First-principles data

With GFN1-xTB (tight binding), we obtain for an ultrathin sheet of WSSe (+1.2% biaxial strain in its plane) a theoretical band gap of 1.9 eV. With GGA-PBEsol, we obtain for rhombohedral Mn2SeTe in R-3m (+1.2% shear strain between [11-20] and [1-100]) a largest spin moment on one atom of 3.992 μB, an energy relative to the unstrained cell of 0.329 meV/atom and a shear stress of 0.437 GPa. Calculations on orthorhombic NbW3Se8 in Pmm2 with GFN1-xTB (tight binding) (remark: without LO-TO splitting) yield a top optical phonon of 303 cm⁻¹. With rev-vdW-DF2, we obtain for trigonal HfSnS3Se in P3m1 (+1.2% uniaxial strain along [1-100]) a volume of 23 Å³ per atom. With PET-OMat-S (machine-learned potential), we obtain for tetragonal Zn3Cd in I4/mmm a volume of 17 Å³ per atom. Calculations on cubic aluminum nitride in F-43m (at 3 GPa) with r²SCAN (remark: doubtful) yield a hole mass (harmonic mean over directions) of 0.693 m_e. Calculations on Pb4SSeTe2 in C2/m (+1.5% uniaxial strain along [100]) with PET-OMat-S (machine-learned potential) yield an energy relative to the unstrained cell of 0.860 meV/atom and a uniaxial stress, positive in tension of 0.548 GPa. With MACE-MPA-0 (machine-learned potential), we obtain for MnFeGe in P63/mmc a volume of 12 Å³ per atom. Calculations on tetragonal HfZr2TiO8 in I-42m (+3% uniaxial strain along [100], other dimensions held) with SevenNet-l3i5+D3(BJ) (machine-learned potential) yield an energy relative to the unstrained cell of 10.65 meV/atom and a uniaxial stress, positive in tension of 9.988 GPa. In experiments on PbTe (Fm-3m), the bulk modulus is 38.9 GPa (NaCl-type, 298 K, X-ray diffraction). With rev-vdW-DF2, we obtain for altaite (lead telluride) a bulk modulus of 41 GPa. With HSE, we obtain for trigonal Al2NP in P3m1 a theoretical band gap of 0.2 eV. Calculations on Sn4Ge2Se3Te3 in P2/m (at 4 GPa) with GGA-PBEsol yield a volume of 25 Å³ per atom. With rev-vdW-DF2, we obtain for trigonal SnOS in P3m1 (on the lattice of PtOS) a lowest optical phonon at the zone centre (negative if imaginary) of 281.1 cm⁻¹. Calculations on tetragonal thallium tetrafluoroaluminate in I4/mcm (+0.75% biaxial strain in the (110) plane) with GGA-PBEsol yield a mean electron mass of 0.54 electron masses. As measured, Fe (Im-3m) has a shear modulus of 81.4 GPa (293 K), a C11 of 234 GPa (bcc, single crystal, 298 K) and an ordered moment of 2.2 μB (bcc, for Fe, 0 K, neutron diffraction). With GGA-PBE, we obtain for alpha-iron a density of states within about 0.2 eV of the Fermi level of 0.970 states/eV per atom, a mean Fermi velocity of 3.972 10⁵ m/s, a spin polarisation near the Fermi level of 46.40 %, a shear modulus (Hill average) of 84.69 GPa, an elastic constant C11 of 278.1 GPa and a largest spin moment on one atom of 2.167 μB. Calculations on tetragonal Ca4P2O in I4/mmm (on the lattice of Ca4As2O) with LDA yield a bulk modulus of 59 GPa. With r²SCAN, we obtain for Ta2Nb2V3N7 in C2/m (+1.2% biaxial strain in the (001) plane) a volume of 10 Å³ per atom. With EAM (force field), we obtain for orthorhombic TaMo5 in Cmmm (+2% biaxial strain in the (001) plane, other dimensions held) an energy relative to the unstrained cell of 22.13 meV/atom and a mean in-plane stress, positive in tension of 10.58 GPa. Calculations on rhombohedral CaCr2B2O7 in R-3c with PBE+U yield a largest spin moment on one atom of 2.830 μB. Calculations on orthorhombic Ti2MoN3 in Immm with SevenNet-l3i5 (machine-learned potential) (remark: without LO-TO splitting) yield a top optical phonon of 497 cm⁻¹. With PET-OMAD-S (machine-learned potential), we obtain for Al5BN3P3 in Cm (at 3 GPa) a volume of 13 Å³ per atom. Calculations on monoclinic Ni3AuCu2Sn2 in Pm with GGA-PBEsol yield a volume of 14 Å³ per atom. With vdW-DF-cx, we obtain for trigonal InScO3 in P3m1 (-2.4% biaxial strain in the (11-20) plane) a mean electron mass of 0.36 electron masses. With vdW-DF-cx, we obtain for Sn2Si6C5Ge3 in P3m1 (+3% shear strain between [1-100] and [0001]) a density of states within about 0.4 eV of the Fermi level of 0.164 states/eV per atom.